Zr-Ru-Al compound Zr2RuAl3 (P63/mmc)
functional: r²SCAN
states at the Fermi level: 0.58 per eV per atom